| Compound | Symmetry | Theory | Result | experimental value |
|---|---|---|---|---|
| Ba$_{2}$Ga(OH)$_{7}$ | C2/c | r2SCAN | electron mass 2° off the [101] direction 0.44 m₀; m$_{e}$*[010] 0.45 m₀; electron mass 9° off the [10$\bar{1}$] direction 0.46 m₀ | - |
| 14H-SiC | - | r2SCAN | electron effective mass in the ab plane 0.34 m₀ | SiC (6H, P63mc): electron mass = 0.42 m_e (in the basal plane) |
| Nd2GeCl2 | P-3m1 | r2SCAN+rVV10 | electron effective mass in the ab plane 0.22 m₀; effective mass of electrons along the crystallographic c axis 0.75 m₀ | - |
| RbBa$_{2}$VF$_{8}$ (rubidium barium vanadium fluoride) | P2/m | r2SCAN+U | electron effective mass along a direction 2° from [100] 5.0 m₀ | - |
| La(OH)$_{2}$F | P2$_{1}$/m | r2SCAN | m$_{e}$*[010] 0.67 m₀; electron effective mass along a direction 5° from the reciprocal axis c* 0.73 m₀; electron effective mass along a direction 5° from [100] 0.86 m₀ | - |
| ordered Sn$_{0.25}$Ge$_{0.75}$Te | Pmn2$_{1}$ | r2SCAN+rVV10 | electron effective mass along [100] 0.31 m₀; m$_{e}$*[010] 0.44 m₀; effective mass of electrons along the crystallographic c axis 0.60 m₀ | - |
| NaCaUBr6 | P-31c | r2SCAN+U | electron effective mass in the ab plane 2.1 m₀; effective mass of electrons along the crystallographic c axis 7.1 m₀ | - |
| CsSiHTeSe | Cm | r2SCAN+rVV10 | m$_{e}$*[010] 0.12 m₀; electron effective mass m$_{e}$* at 4° from c 0.87 m₀; m$_{e}$* at 4° from the (100) plane normal 12 m₀ | - |
| MnPaTeS$_{2}$ | P2$_{1}$/m | r2SCAN | m$_{e}$*[010] 5.1 m₀; effective mass of electrons along the crystallographic c axis 21 m₀ | - |
| K$_{3}$ScF$_{6}$ (potassium scandium fluoride) | P2$_{1}$/c | r2SCAN | m$_{e}$* at 3° from the (100) plane normal 0.61 m₀; effective mass of electrons in the plane perpendicular to that direction 0.62 m₀ | - |
| LiMnP2S6 | C2 | r2SCAN+rVV10 | electron mass 2° off the [101] direction 3.0 m₀; electron mass 6° off the [10$\bar{1}$] direction 4.0 m₀; m$_{e}$*[010] 5.0 m₀ | - |
| Na$_{2}$CO$_{3}$ | P6$_{3}$/mmc | r2SCAN | electron effective mass in the ab plane 0.64 m₀; effective mass of electrons along the crystallographic c axis 0.57 m₀ | - |
| KUH$_{2}$Cl$_{8}$ | P$\bar{1}$ | r2SCAN+rVV10 | electron effective mass m$_{e}$* at 3° from c 5.5 m₀ | - |
| Fr2RbF3 | Immm | r2SCAN | electron effective mass along [100] 0.36 m₀; m$_{e}$*[010] 0.39 m₀; effective mass of electrons along the crystallographic c axis 0.39 m₀ | - |
| Sr$_{3}$Ga$_{10}$TiO$_{20}$ (strontium gallium titanium oxide) | C2/m | r2SCAN | effective mass of electrons along the crystallographic c axis 1.2 m₀; m$_{e}$*[010] 24 m₀; electron effective mass perpendicular to the bc plane 38 m₀ | - |
| MnSc2UO8 | Cmmm | r2SCAN+U | effective mass of electrons along the crystallographic c axis 1.5 m₀; electron effective mass along [100] 2.9 m₀; m$_{e}$*[010] 2.9 m₀ | - |